1. bare rutile TiO2(110), ordered monolayer of the alcohol C10H5F17O (R-OH → RO* + H*, R = 1H,1H,2H,2H-perfluorodecyl, H* on a surface anion): optB88-vdW on rev-vdW-DF2 geometries (remark: not checked against measurements; sensitive to the slab's thickness; a small difference, which magnifies errors) grafting energy per additional molecule between grafting densities of 2.09 and 2.61 nm⁻² (negative = favourable) -1.8 eV
2. bare monoclinic ZrO2(001) substrate, ordered monolayer of the phosphonic acid C10H6F17O3P (R-PO(OH)2 → RPO3H* + H*, R = 1H,1H,2H,2H-perfluorodecyl, H* on a surface anion): r2SCAN+rVV10 on rev-vdW-DF2 geometries (remark: not checked against measurements; the surface may rebuild to a lower form; a small difference, which magnifies errors; at one density or more, protons moved, so the layer isn't quite the equation's product; at one density or more, includes a rearrangement of the surface) grafting energy per additional molecule between grafting densities of 2.48 and 3.73 nm⁻² (negative = favourable) -3.6 eV
3. bare MgO(100), ordered monolayer of the phosphonic acid C6H7O3P (R-PO(OH)2 → RPO3H* + H*, R = phenyl, H* on a surface anion): r2SCAN+rVV10 on rev-vdW-DF2 geometries (remark: not checked against measurements; a small difference, which magnifies errors; at one density or more, protons moved, so the layer isn't quite the equation's product; at one density or more, the molecules pull a cation off the surface, and may etch it) grafting energy per additional molecule between grafting densities of 3.25 and 3.79 nm⁻² (negative = favourable) -5.1 eV, grafting energy per additional molecule between grafting densities of 3.79 and 4.55 nm⁻² (negative = favourable) -3.6 eV
4. clean Al(111) single-crystal surface, ordered monolayer of the sulfonic acid C18H38O3S (R-SO3H → RSO3* + ½ H2, R = octadecyl): rev-vdW-DF2 (remark: not checked against measurements; a thicker slab binds a little more weakly; a small difference, which magnifies errors) grafting energy per additional molecule between grafting densities of 3.63 and 4.15 nm⁻² (negative = favourable) -3.0 eV, grafting energy per additional molecule between grafting densities of 4.15 and 4.84 nm⁻² (negative = favourable) -2.7 eV
5. bare tetragonal SrTiO3(001), TiO2-ended, ordered monolayer of the sulfonic acid C8H18O3S (R-SO3H → RSO3* + H*, R = octyl, H* on a surface anion): optB88-vdW on rev-vdW-DF2 geometries (remark: not checked against measurements; a small difference, which magnifies errors) grafting energy per additional molecule between grafting densities of 2.20 and 3.30 nm⁻² (negative = favourable) -3.9 eV, grafting energy per additional molecule between grafting densities of 3.30 and 4.95 nm⁻² (negative = favourable) -1.7 eV
6. clean Ta(110) single-crystal surface, ordered monolayer of the thiol C6HF5S (R-SH → RS* + ½ H2, R = pentafluorophenyl): BEEF-vdW on rev-vdW-DF2 geometries (remark: not checked against measurements; a small difference, which magnifies errors; at one density or more, a packing with broken molecules is lower, so the layer may not last; at one density or more, a ring has leant over, and binds through its carbons) grafting energy per additional molecule between grafting densities of 3.26 and 3.72 nm⁻² (negative = favourable) -3.3 eV
7. clean Ni(111) single-crystal surface, ordered monolayer of the phosphonic acid C8H19O3P (R-PO(OH)2 → RPO3* + H2, R = octyl): rev-vdW-DF2 (remark: not checked against measurements; a small difference, which magnifies errors) grafting energy per additional molecule between grafting densities of 3.21 and 3.85 nm⁻² (negative = favourable) 0.9 eV, grafting energy per additional molecule between grafting densities of 3.85 and 4.81 nm⁻² (negative = favourable) -2.6 eV
8. clean Pt(111) single-crystal surface, ordered monolayer of the phosphonic acid C12H11O3P (R-PO(OH)2 → RPO3H* + ½ H2, R = biphenyl-4-yl): optB88-vdW on rev-vdW-DF2 geometries (remark: not checked against measurements; a small difference, which magnifies errors; at one density or more, includes a rearrangement of the surface) grafting energy per additional molecule between grafting densities of 4.28 and 5.00 nm⁻² (negative = favourable) -1.7 eV
9. pristine NiAl(110), ordered monolayer of the amine C6H7N (R-NH2 → RNH2*, R = phenyl): r2SCAN+rVV10 on rev-vdW-DF2 geometries (remark: not checked against measurements; a small difference, which magnifies errors) grafting energy per additional molecule between grafting densities of 3.46 and 4.33 nm⁻² (negative = favourable) -0.6 eV
10. bare TiN(100), ordered monolayer of the phosphonic acid C7H9O3P (R-PO(OH)2 → RPO3H* + ½ H2, R = benzyl): rev-vdW-DF2 (remark: not checked against measurements; a small difference, which magnifies errors) grafting energy per additional molecule between grafting densities of 3.20 and 3.74 nm⁻² (negative = favourable) -4.0 eV, grafting energy per additional molecule between grafting densities of 3.74 and 4.48 nm⁻² (negative = favourable) -2.9 eV
11. bare rutile SnO2(110), ordered monolayer of the amine C10H6F17N (R-NH2 → RNH2*, R = 1H,1H,2H,2H-perfluorodecyl): rev-vdW-DF2 (remark: not checked against measurements; sensitive to the slab's thickness; a small difference, which magnifies errors) grafting energy per additional molecule between grafting densities of 1.86 and 2.33 nm⁻² (negative = favourable) -2.7 eV, grafting energy per additional molecule between grafting densities of 2.33 and 3.11 nm⁻² (negative = favourable) -1.7 eV
12. bare WC(0001), ending in W, ordered monolayer of the phosphonic acid C12H27O3P (R-PO(OH)2 → RPO3H* + ½ H2, R = dodecyl): optB88-vdW on rev-vdW-DF2 geometries (remark: not checked against measurements; a small difference, which magnifies errors) grafting energy per additional molecule between grafting densities of 3.42 and 3.90 nm⁻² (negative = favourable) -5.1 eV, grafting energy per additional molecule between grafting densities of 3.90 and 4.55 nm⁻² (negative = favourable) -5.8 eV
13. 4H-SiC(0001), with one OH on each top Si atom, ordered monolayer of the aminosilane C15H35NSi (O-H* + R-SiMe2(NMe2) → O-SiMe2R* + HNMe2, R = undecyl): rev-vdW-DF2 (remark: not checked against measurements; on the hexagonally stacked one of this polytype's two terraces; a small difference, which magnifies errors) grafting energy per additional molecule between grafting densities of 2.04 and 2.44 nm⁻² (negative = favourable) 0.1 eV
14. pristine AlN(10-10), ordered monolayer of the phosphonic acid C11H23O3P (R-PO(OH)2 → RPO3H* + H*, R = undec-10-enyl, H* on a surface anion): rev-vdW-DF2 (remark: not checked against measurements; a small difference, which magnifies errors; at one density or more, protons moved, so the layer isn't quite the equation's product) grafting energy per additional molecule between grafting densities of 2.59 and 3.24 nm⁻² (negative = favourable) -7.5 eV
15. pristine GaN(10-10), ordered monolayer of the carboxylic acid C7H6O2 (R-COOH → RCOO* + H*, R = phenyl, H* on a surface anion): r2SCAN+rVV10 on rev-vdW-DF2 geometries (remark: not checked against measurements; a small difference, which magnifies errors) grafting energy per additional molecule between grafting densities of 2.43 and 3.04 nm⁻² (negative = favourable) -4.2 eV, grafting energy per additional molecule between grafting densities of 3.04 and 4.06 nm⁻² (negative = favourable) -2.7 eV
16. clean Rh(111) single-crystal surface, ordered monolayer of the carboxylic acid C9H18O2 (R-COOH → RCOO* + ½ H2, R = octyl): optB88-vdW on rev-vdW-DF2 geometries (remark: not checked against measurements; a small difference, which magnifies errors) grafting energy per additional molecule between grafting densities of 4.02 and 4.60 nm⁻² (negative = favourable) -1.8 eV, grafting energy per additional molecule between grafting densities of 4.60 and 5.36 nm⁻² (negative = favourable) -1.7 eV
17. clean Ag(111) single-crystal surface, ordered monolayer of the alcohol C10H5F17O (R-OH → RO* + ½ H2, R = 1H,1H,2H,2H-perfluorodecyl): optB88-vdW on rev-vdW-DF2 geometries (remark: not checked against measurements; a small difference, which magnifies errors) grafting energy per additional molecule between grafting densities of 2.32 and 2.78 nm⁻² (negative = favourable) -1.2 eV, grafting energy per additional molecule between grafting densities of 2.78 and 3.47 nm⁻² (negative = favourable) -0.8 eV